Calculated properties

acetic acid adsorbed on fluorinated bixbyite Y2O3(111), with 3.1 bridging F per nm², coverage 0.52 per nm², intact
functional: r2SCAN+rVV10
remark: at best metastable, as a reacted form is lower in r2SCAN+rVV10
adsorbate net charge from Bader analysis: -0.02 e
shift in the local vacuum level above the surface upon adsorption: -0.28 eV

H2O adsorbed on Ru(0001), with a quarter layer of O in hcp hollows (2×2), coverage 0.99 per nm², intact
functional: r2SCAN+rVV10
adsorbate net charge from Bader analysis: 0.08 e
Φ(with adsorbate) − Φ(without adsorbate): -0.55 eV

SiPh(OMe)3 adsorbed on amorphous SiO2 with 4.1 F per nm², coverage 0.69 per nm², intact
functional: r2SCAN+rVV10
remark: one small patch, and a learned potential made the glass; the surface is metastable, as it has a lower form
adsorbate net charge from Bader analysis: 0.04 e
shift in the local vacuum level above the surface upon adsorption: -0.35 eV

SiN(C(CH<sub>3</sub>)(NCH<sub>3</sub>))(CH<sub>3</sub>)(ads) on Co(0001)
functional: rev-vdW-DF2
q<sub>ads</sub> (Bader): 0.28 e
ΔΦ<sub>ads</sub> at an area of 0.85 nm² per adsorbate: -2.08 eV
top harmonic vibrational frequency of the adsorbed species: 3078 cm⁻¹

Al(CH3CH(CH2)CH3)Cp adsorbed on Al/Rh-terminated RhAl(110)
functional: rev-vdW-DF2
q<sub>ads</sub> (Bader): 0.22 e
ΔΦ<sub>ads</sub> at an area of 1.77 nm² per adsorbate: -0.57 eV
top harmonic vibrational frequency of the adsorbed species: 3090 cm⁻¹

N2 adsorbed on bare cubic TaN(100), distorted, coverage 0.65 per nm², intact
functional: r2SCAN+rVV10
remark: the thin slab distorts; the surface is metastable, as it has a lower form
adsorbate net charge from Bader analysis: -0.94 e
Φ(with adsorbate) − Φ(without adsorbate): 0.32 eV

atomic Cl adsorbed on fluorinated bixbyite In2O3(111), with 3.4 bridging F per nm², surface coverage 0.56 /nm²
functional: r2SCAN+rVV10
remark: the gap nearly closes, so it's sensitive to the cell and method
adsorbate net charge from Bader analysis: -0.66 e
shift in the local vacuum level above the surface upon adsorption: 0.16 eV
adsorbate magnetic moment, Hirshfeld spin analysis, magnitude: 0.00 μ_B

CH<sub>2</sub>C(CH<sub>2</sub>)NH adsorbed on the Si-terminated NiSi<sub>2</sub>(111) surface
functional: rev-vdW-DF2
q<sub>ads</sub> (Bader): -1.34 e
ΔΦ<sub>ads</sub> at an area of 1.15 nm² per adsorbate: -0.60 eV
top harmonic vibrational frequency of the adsorbed species: 3335 cm⁻¹

SbI<sub>3</sub> on hydroxylated α-Al<sub>2</sub>O<sub>3</sub>(0001) with 15.3 bridging OH per nm², undissociated, 0.73 molecules/nm²
functional: r2SCAN+rVV10
adsorbate net charge from Bader analysis: -0.05 e
shift in the local vacuum level above the surface upon adsorption: 1.54 eV

SiH<sub>3</sub>(NiPr<sub>2</sub>) on hydroxylated m-HfO<sub>2</sub>(-111) (2.3 terminal OH, 2.3 bridging OH, 2.3 H<sub>2</sub>O per nm²), undissociated, 0.76 molecules/nm²
functional: r2SCAN+rVV10
adsorbate net charge from Bader analysis: 0.04 e
shift in the local vacuum level above the surface upon adsorption: -0.46 eV

NH adsorbed on the Mo (111) facet
functional: rev-vdW-DF2
q<sub>ads</sub> (Bader): -0.98 e
ΔΦ<sub>ads</sub> at an area of 1.2 nm² per adsorbate: -0.16 eV
top harmonic vibrational frequency of the adsorbed species: 3335 cm⁻¹

RhCl(CO) adsorbed on Si-terminated MnP-type RhSi(011) (axes b < a < c)
functional: rev-vdW-DF2
remark: some starts fell apart, so it may be short-lived
q<sub>ads</sub> (Bader): -0.76 e
ΔΦ<sub>ads</sub> at an area of 1.58 nm² per adsorbate: 0.37 eV
top harmonic vibrational frequency of the adsorbed species: 1981 cm⁻¹

Ni(tmeda)Cl2 adsorbed on Al/Ni-terminated NiAl(110) precovered with 12.2 Al per nm², 1.64 nm² cell, tmeda: tetramethylethylenediamine
functional: rev-vdW-DF2
remark: an adsorbed state may be short-lived; it may split as it lands
q<sub>ads</sub> (Bader): -0.85 e
change in surface work function after adsorption: -1.40 eV
top harmonic vibrational frequency of the adsorbed species: 3059 cm⁻¹

C<sub>2</sub>H<sub>5</sub> adsorbed on the Ni (111) facet
functional: rev-vdW-DF2
q<sub>ads</sub> (Bader): -0.25 e
ΔΦ<sub>ads</sub> at an area of 0.85 nm² per adsorbate: -0.63 eV
top harmonic vibrational frequency of the adsorbed species: 3011 cm⁻¹

Ge2H6 adsorbed on bare Cu(111), coverage 1.14 per nm², intact
functional: r2SCAN+rVV10
remark: partly dissociated, with a bond stretched by over 18%; at best metastable, as a reacted form is lower in r2SCAN+rVV10
adsorbate net charge from Bader analysis: -0.20 e
Φ(with adsorbate) − Φ(without adsorbate): -0.41 eV

AlMeCl2 adsorbed on Ir(111), with a quarter layer of O in fcc hollows (2×2), undissociated, 0.98 molecules/nm²
functional: r2SCAN+rVV10
remark: at best metastable, as a reacted form is lower in r2SCAN+rVV10
adsorbate net charge from Bader analysis: 0.27 e
Φ(with adsorbate) − Φ(without adsorbate): 0.13 eV

TaCl<sub>5</sub>/graphene (freestanding), undissociated, 0.77 molecules/nm²
functional: r2SCAN+rVV10
adsorbate net charge from Bader analysis: -0.03 e
Φ(with adsorbate) − Φ(without adsorbate): 0.19 eV

C<sub>2</sub>H<sub>6</sub>/GaN(10-10), clean surface, undissociated, 1.01 molecules/nm²
functional: r2SCAN+rVV10
adsorbate net charge from Bader analysis: 0.01 e
shift in the local vacuum level above the surface upon adsorption: -0.43 eV

Rh(C2H4)2Cp adsorbed on Rh(111) precovered with 12.7 H per nm², slab area 1.57 × 10⁻¹⁴ cm² per cell
functional: rev-vdW-DF2
q<sub>ads</sub> (Bader): 0.17 e
change in surface work function after adsorption: -1.07 eV
top harmonic vibrational frequency of the adsorbed species: 3117 cm⁻¹

Hf(NEtMe)4 adsorbed on Si(100)-(2×1), with one OH and one H on each dimer, and every OH on the same side of the row, undissociated, 0.42 molecules/nm²
functional: r2SCAN+rVV10
remark: at best metastable, as a reacted form is lower in r2SCAN+rVV10
adsorbate net charge from Bader analysis: 0.14 e
shift in the local vacuum level above the surface upon adsorption: -0.20 eV

Ru(CH3C(CH2)C(CH2)CH2) adsorbed on Al-terminated RuAl(100)
functional: rev-vdW-DF2
q<sub>ads</sub> (Bader): -2.69 e
ΔΦ<sub>ads</sub> at an area of 1.07 nm² per adsorbate: 0.33 eV
top harmonic vibrational frequency of the adsorbed species: 3069 cm⁻¹

Al(NMe2)3 adsorbed on bare W(110), undissociated, 0.88 molecules/nm²
functional: r2SCAN+rVV10
adsorbate net charge from Bader analysis: -0.02 e
Φ(with adsorbate) − Φ(without adsorbate): -1.70 eV

cyclo[CCCHCHCH]* on Al-terminated Al<sub>3</sub>Ti(110)
functional: rev-vdW-DF2
q<sub>ads</sub> (Bader): -2.39 e
ΔΦ<sub>ads</sub> at an area of 1.4 nm² per adsorbate: -0.25 eV
top harmonic vibrational frequency of the adsorbed species: 3120 cm⁻¹

butanal adsorbed on bare TiN(100), coverage 0.86 per nm², intact
functional: r2SCAN+rVV10
adsorbate net charge from Bader analysis: -1.00 e
Φ(with adsorbate) − Φ(without adsorbate): 0.42 eV

Co(CH3CH(CH2)CH3)Cl adsorbed on Al/Co-terminated CoAl(110)
functional: rev-vdW-DF2
remark: the program warned about an electronic state
q<sub>ads</sub> (Bader): -1.18 e
ΔΦ<sub>ads</sub> at an area of 0.91 nm² per adsorbate: -0.50 eV
top harmonic vibrational frequency of the adsorbed species: 3008 cm⁻¹

C<sub>2</sub>H<sub>4</sub> adsorbed at the bare (-111) face of monoclinic ZrO<sub>2</sub>, undissociated, 0.75 molecules/nm²
functional: r2SCAN+rVV10
adsorbate net charge from Bader analysis: 0.03 e
shift in the local vacuum level above the surface upon adsorption: -0.23 eV

SiI<sub>4</sub> on clean CoSi<sub>2</sub>(111) with a Si-Co-Si trilayer termination, undissociated, 0.91 molecules/nm²
functional: r2SCAN+rVV10
remark: at best metastable, as a reacted form is lower in r2SCAN+rVV10
adsorbate net charge from Bader analysis: -0.46 e
Φ(with adsorbate) − Φ(without adsorbate): -0.72 eV

3-hexyne adsorbed on bare RuO2(110), undissociated, 0.85 molecules/nm²
functional: r2SCAN+rVV10
remark: the slab's magnetism is unchecked; the slab's magnetism is probably much exaggerated
adsorbate net charge from Bader analysis: 1.34 e
Φ(with adsorbate) − Φ(without adsorbate): -1.15 eV
adsorbate magnetic moment, Hirshfeld spin analysis, magnitude: 0.08 μ_B

CF<sub>3</sub>COOH adsorbed at the bare (001) face of monoclinic WO<sub>3</sub>, undissociated, 0.92 molecules/nm²
functional: r2SCAN+rVV10
adsorbate net charge from Bader analysis: 0.02 e
shift in the local vacuum level above the surface upon adsorption: -0.26 eV

CH3 adsorbed on Si-terminated IrSi(011) (axes b < a < c) precovered with 3.2 (Cp) per nm², slab area 1.57 × 10⁻¹⁴ cm² per cell
functional: rev-vdW-DF2
q<sub>ads</sub> (Bader): -0.64 e
change in surface work function after adsorption: 0.03 eV
top harmonic vibrational frequency of the adsorbed species: 3025 cm⁻¹

CH<sub>4</sub> adsorbed on the clean β-Si<sub>3</sub>N<sub>4</sub>(0001) surface, undissociated, 0.67 molecules/nm²
functional: r2SCAN+rVV10
remark: the surface is metastable, as it has a lower form; at best metastable, as a reacted form is lower in r2SCAN+rVV10
adsorbate net charge from Bader analysis: 0.03 e
shift in the local vacuum level above the surface upon adsorption: -0.43 eV

SiH2Cl adsorbed on Si-terminated C49-TiSi2(021) (axes a < c < b)
functional: rev-vdW-DF2
q<sub>ads</sub> (Bader): -0.25 e
ΔΦ<sub>ads</sub> at an area of 1.36 nm² per adsorbate: -0.04 eV
top harmonic vibrational frequency of the adsorbed species: 2173 cm⁻¹